| formula | symmetry | method | result |
|---|---|---|---|
| cubic bismuth manganese oxide (BiMn₃O₈) | P4₃32 | r2SCAN+U | electron DOS effective mass 0.82 m₀; conduction band effective density of states Nc at 300 K 1.9e+19 per cm³; energy offset of the next same-spin conduction band 0.24 eV; E_CBM(opposite spin) − E_CBM 1.76 eV; hole effective mass mp* 2.3 m₀; density of states effective mass of holes 5.4 m₀ |
| C5H8N4O2 | Pca21 | r2SCAN+rVV10 | electron DOS effective mass 16 m₀; conduction band effective density of states Nc at 300 K 1.6e+21 per cm³; CB1–CB2 separation 0.00 eV; hole effective mass mp* 25 m₀; density of states effective mass of holes 12 m₀; Nv at 300 K 1.1e+21 per cm³ |
| trigonal yttrium hafnium iridium oxide (YHfIrO₆) | P3̄1c | r2SCAN | electron DOS effective mass 9.0 m₀; conduction band effective density of states Nc at 300 K 6.8e+20 per cm³; energy offset of the next same-spin conduction band 0.08 eV; hole effective mass mp* 4.5 m₀; density of states effective mass of holes 7.1 m₀; Nv at 300 K 4.7e+20 per cm³ |
| C11H11N3O | P21 | r2SCAN+rVV10 | electron DOS effective mass 9.7 m₀; conduction band effective density of states Nc at 300 K 7.6e+20 per cm³; CB1–CB2 separation 0.00 eV; hole effective mass mp* 21 m₀; density of states effective mass of holes 13 m₀; Nv at 300 K 1.2e+21 per cm³ |
| rhombohedral Tl₃AsS₃ | R3m | r2SCAN+rVV10 | electron DOS effective mass 0.40 m₀; conduction band effective density of states Nc at 300 K 6.4e+18 per cm³; CB1–CB2 separation 0.93 eV; hole effective mass mp* 0.71 m₀; density of states effective mass of holes 1.4 m₀; Nv at 300 K 4.1e+19 per cm³ |
| C8HKN4O2 | P21/c | r2SCAN+rVV10 | electron DOS effective mass 4.7 m₀; conduction band effective density of states Nc at 300 K 2.6e+20 per cm³; CB1–CB2 separation 0.00 eV; hole effective mass mp* 6.5 m₀; density of states effective mass of holes 5.4 m₀; Nv at 300 K 3.1e+20 per cm³ |
| CaInVF6 | P312 | r2SCAN+U | electron DOS effective mass 24 m₀; conduction band effective density of states Nc at 300 K 3e+21 per cm³; energy offset of the next same-spin conduction band 1.60 eV; E_CBM(opposite spin) − E_CBM 1.20 eV; hole effective mass mp* 2.9 m₀; density of states effective mass of holes 2.6 m₀ |
| orthorhombic ZnSnN₂ | Pna2₁ | r2SCAN | electron DOS effective mass 0.076 m₀; conduction band effective density of states Nc at 300 K 5.2e+17 per cm³; CB1–CB2 separation 2.64 eV; hole effective mass mp* 1.4 m₀; density of states effective mass of holes 1.6 m₀; Nv at 300 K 5.3e+19 per cm³ |
| C7H5N5O3 | Pnma | r2SCAN+rVV10 | electron DOS effective mass 2.1 m₀; conduction band effective density of states Nc at 300 K 7.5e+19 per cm³; CB1–CB2 separation 0.00 eV; hole effective mass mp* 7.6 m₀; density of states effective mass of holes 5.8 m₀; Nv at 300 K 3.5e+20 per cm³ |
| Na2Pd(NO2)4 | Pna21 | r2SCAN | electron DOS effective mass 5.4 m₀; conduction band effective density of states Nc at 300 K 3.1e+20 per cm³; CB1–CB2 separation 0.00 eV; hole effective mass mp* 16 m₀; density of states effective mass of holes 15 m₀; Nv at 300 K 1.5e+21 per cm³ |
| rhombohedral rubidium manganese bromide (Rb₄MnBr₆) | R3̄c | r2SCAN+U+rVV10 | electron DOS effective mass 0.38 m₀; conduction band effective density of states Nc at 300 K 5.8e+18 per cm³; energy offset of the next same-spin conduction band 0.33 eV; hole effective mass mp* 5.1 m₀; density of states effective mass of holes 7.7 m₀; Nv at 300 K 5.4e+20 per cm³ |
| tetragonal calcium palladium fluoride (CaPdF₄) | I4̄m2 | r2SCAN | electron DOS effective mass 3.8 m₀; conduction band effective density of states Nc at 300 K 1.9e+20 per cm³; CB1–CB2 separation 4.73 eV; hole effective mass mp* 5.4 m₀; density of states effective mass of holes 14 m₀; Nv at 300 K 1.4e+21 per cm³ |
| hexagonal NaNd₃GeS₇ | P6₃ | r2SCAN | electron DOS effective mass 1.5 m₀; conduction band effective density of states Nc at 300 K 4.6e+19 per cm³; CB1–CB2 separation 0.29 eV; hole effective mass mp* 1.7 m₀; density of states effective mass of holes 2.6 m₀; Nv at 300 K 1e+20 per cm³ |
| CaCuW2O8 | P-1 | r2SCAN | electron DOS effective mass 8.0 m₀; conduction band effective density of states Nc at 300 K 5.7e+20 per cm³; energy offset of the next same-spin conduction band 1.96 eV; hole effective mass mp* 2.2 m₀; density of states effective mass of holes 3.9 m₀; Nv at 300 K 2e+20 per cm³ |
| tetragonal sodium thallium niobium selenide (NaTl₂NbSe₄) | I4̄ | r2SCAN+rVV10 | electron DOS effective mass 7.9 m₀; conduction band effective density of states Nc at 300 K 5.6e+20 per cm³; CB1–CB2 separation 0.20 eV; hole effective mass mp* 2.9 m₀; density of states effective mass of holes 4.2 m₀; Nv at 300 K 2.2e+20 per cm³ |
| Dy2CuB8O16 | P21/c | r2SCAN | electron DOS effective mass 21 m₀; conduction band effective density of states Nc at 300 K 2.5e+21 per cm³; energy offset of the next same-spin conduction band 0.00 eV; E_CBM(opposite spin) − E_CBM 3.01 eV; hole effective mass mp* 10 m₀; density of states effective mass of holes 5.2 m₀ |
| KAl(SO4)2 | C2/m | r2SCAN | electron DOS effective mass 0.55 m₀; conduction band effective density of states Nc at 300 K 1e+19 per cm³; CB1–CB2 separation 1.43 eV; hole effective mass mp* 3.0 m₀; density of states effective mass of holes 5.6 m₀; Nv at 300 K 3.4e+20 per cm³ |
| TlNpTaO6 | Imma | r2SCAN | electron DOS effective mass 4.0 m₀; conduction band effective density of states Nc at 300 K 2e+20 per cm³; energy offset of the next same-spin conduction band 0.00 eV; density of states effective mass of holes 31 m₀; Nv at 300 K 4.3e+21 per cm³; E(VB) − E(VB−1) in the spin channel of the valence-band maximum 0.00 eV |
| Bi2(SeO3)2(SeO4) | C2/c | r2SCAN | electron DOS effective mass 2.3 m₀; conduction band effective density of states Nc at 300 K 8.5e+19 per cm³; CB1–CB2 separation 0.22 eV; hole effective mass mp* 9.3 m₀; density of states effective mass of holes 8.9 m₀; Nv at 300 K 6.6e+20 per cm³ |
| orthorhombic potassium beryllium phosphide (KBeP) | Pnma | r2SCAN | electron DOS effective mass 3.8 m₀; conduction band effective density of states Nc at 300 K 1.9e+20 per cm³; CB1–CB2 separation 0.00 eV; hole effective mass mp* 0.54 m₀; density of states effective mass of holes 3.8 m₀; Nv at 300 K 1.8e+20 per cm³ |
| weberite-type Na₂NiInF₇ | Pnma | r2SCAN+U | electron DOS effective mass 0.59 m₀; conduction band effective density of states Nc at 300 K 1.1e+19 per cm³; energy offset of the next same-spin conduction band 0.85 eV; hole effective mass mp* 7.3 m₀; density of states effective mass of holes 8.7 m₀; Nv at 300 K 6.5e+20 per cm³ |
| Fr2RbFeF6 | Fm-3m | r2SCAN+U | electron DOS effective mass 22 m₀; conduction band effective density of states Nc at 300 K 2.7e+21 per cm³; energy offset of the next same-spin conduction band 0.00 eV; E_CBM(opposite spin) − E_CBM 2.11 eV; hole effective mass mp* 3.9 m₀; density of states effective mass of holes 13 m₀ |
| orthorhombic lithium barium lutetium oxide (LiBaLuO₃) | Cmcm | r2SCAN | electron DOS effective mass 0.66 m₀; conduction band effective density of states Nc at 300 K 1.4e+19 per cm³; CB1–CB2 separation 0.68 eV; hole effective mass mp* 2.6 m₀; density of states effective mass of holes 2.9 m₀; Nv at 300 K 1.3e+20 per cm³ |
| monoclinic NaTbSi₂O₆ | P2₁/c | r2SCAN | electron DOS effective mass 0.50 m₀; conduction band effective density of states Nc at 300 K 8.8e+18 per cm³; CB1–CB2 separation 0.66 eV; hole effective mass mp* 6.4 m₀; density of states effective mass of holes 11 m₀; Nv at 300 K 9.1e+20 per cm³ |
| monoclinic sodium thallium palladium oxide (Na₂Tl₂PdO₆) | C2/m | r2SCAN | electron DOS effective mass 0.50 m₀; conduction band effective density of states Nc at 300 K 8.8e+18 per cm³; CB1–CB2 separation 0.74 eV; hole effective mass mp* 2.6 m₀; density of states effective mass of holes 5.2 m₀; Nv at 300 K 3e+20 per cm³ |
| monoclinic strontium lead plutonium oxide (SrPb₂PuO₆) | C2/m | r2SCAN | electron DOS effective mass 11 m₀; conduction band effective density of states Nc at 300 K 8.7e+20 per cm³; energy offset of the next same-spin conduction band 0.00 eV; E_CBM(opposite spin) − E_CBM 0.58 eV; hole effective mass mp* 4.5 m₀; density of states effective mass of holes 3.8 m₀ |
| monoclinic C₈H₁₀K₄O₁₃ | C2 | r2SCAN+rVV10 | electron DOS effective mass 7.6 m₀; conduction band effective density of states Nc at 300 K 5.3e+20 per cm³; CB1–CB2 separation 0.02 eV; hole effective mass mp* 8.7 m₀; density of states effective mass of holes 7.3 m₀; Nv at 300 K 4.9e+20 per cm³ |
| monoclinic rubidium cerium hafnium sulfide (Rb₂Ce₂HfS₆) | C2/m | r2SCAN+rVV10 | electron DOS effective mass 0.82 m₀; conduction band effective density of states Nc at 300 K 1.9e+19 per cm³; energy offset of the next same-spin conduction band 0.19 eV; E_CBM(opposite spin) − E_CBM 0.13 eV; hole effective mass mp* 44 m₀; density of states effective mass of holes 13 m₀ |
| tetragonal Cs₂CeS₂Cl₂ | I4/mmm | r2SCAN+rVV10 | electron DOS effective mass 45 m₀; conduction band effective density of states Nc at 300 K 7.6e+21 per cm³; CB1–CB2 separation 0.03 eV; hole effective mass mp* 0.71 m₀; density of states effective mass of holes 1.7 m₀; Nv at 300 K 5.6e+19 per cm³ |
| cubic strontium hafnium fluoride (SrHfF₆) | Fm3̄m | r2SCAN | electron DOS effective mass 0.66 m₀; conduction band effective density of states Nc at 300 K 1.4e+19 per cm³; CB1–CB2 separation 0.49 eV; hole effective mass mp* 8.1 m₀; density of states effective mass of holes 26 m₀; Nv at 300 K 3.3e+21 per cm³ |
| tetragonal Y₂MoSiO₈ | I4̄ | r2SCAN | electron DOS effective mass 6.0 m₀; conduction band effective density of states Nc at 300 K 3.7e+20 per cm³; CB1–CB2 separation 0.73 eV; hole effective mass mp* 7.0 m₀; density of states effective mass of holes 18 m₀; Nv at 300 K 1.9e+21 per cm³ |
| tetragonal potassium thallium calcium chloride (KTlCaCl₄) | I4mm | r2SCAN+rVV10 | electron DOS effective mass 3.7 m₀; conduction band effective density of states Nc at 300 K 1.8e+20 per cm³; CB1–CB2 separation 0.79 eV; hole effective mass mp* 3.6 m₀; density of states effective mass of holes 7.8 m₀; Nv at 300 K 5.4e+20 per cm³ |